DFT results

[GGA-PBEsol] AgCu (R-3m): density of states within about 0.4 eV of the Fermi level = 0.283 states/eV per atom
[HSE12s] Sr2ScZrO6 (C2/m): density of states within about 0.4 eV of the Fermi level = 0.666 states/eV per atom
[TM] W3Pd13 (Amm2), Hf-for-W substitution (next to 11 Pd and 1 W), 1/6 substitution: density of states within about 0.4 eV of the Fermi level = 0.743 states/eV per atom
[HSE12s] NiCu2Zn3 (P-3m1), Ag-for-Cu substitution (site 3 of 3), 1/12 substitution: density of states within about 0.4 eV of the Fermi level = 0.258 states/eV per atom
[r²SCAN] Zr3GeSi (Cmmm): density of states within about 0.4 eV of the Fermi level = 0.688 states/eV per atom
[GGA-PBEsol] SrCa8Pd6 (R-3), neutral Pd vacancy, 30-atom cell: density of states within about 0.4 eV of the Fermi level = 0.483 states/eV per atom
[rev-vdW-DF2] ZrTi5C6 (C2/m), P-for-C substitution (site 1 of 2), 1/18 substitution: density of states within about 0.4 eV of the Fermi level = 0.189 states/eV per atom
[HISS] Ti5NbC3N3 (P3m1), P-for-N substitution (site 3 of 3), 1/12 substitution: density of states within about 0.4 eV of the Fermi level = 0.263 states/eV per atom
[r²SCAN] HfNi4Au (F-43m), neutral Au-on-Ni antisite defect, supercell size: 24 atoms: density of states within about 0.4 eV of the Fermi level = 0.620 states/eV per atom
[BEEF-vdW] V3Cu2 (I4/mmm), Pd-for-Cu substitution, 1/10 substitution: density of states within about 0.4 eV of the Fermi level = 0.855 states/eV per atom
[LDA] AuCu3 (P6_3/mmc), Li-for-Cu substitution, 1/18 substitution: density of states within about 0.4 eV of the Fermi level = 0.290 states/eV per atom
[v2-sregTM] Ca2MgAu3Al4 (P-4m2), neutral H interstitial, supercell size: 30 atoms: density of states within about 0.4 eV of the Fermi level = 0.458 states/eV per atom
[LDA] Pd2In3 (P-3m1), Re substituting for Pd, 1 in 12 (remark: doubtful): density of states within about 0.4 eV of the Fermi level = 0.359 states/eV per atom
[SCAN] ScRu3Sn2 (P-3m1), neutral Sn vacancy (site 2 of 3), supercell size: 36 atoms (remark: doubtful): density of states within about 0.4 eV of the Fermi level = 0.681 states/eV per atom
[GGA-PBEsol] V4GaC3 (P6_3/mmc), S-for-C substitution (site 1 of 2), x_S = 16.7%: density of states within about 0.4 eV of the Fermi level = 0.567 states/eV per atom
[r²SCAN] TaNb8 (I4/mmm), neutral Nb vacancy (next to 8 Nb), supercell size: 27 atoms: density of states within about 0.4 eV of the Fermi level = 1.286 states/eV per atom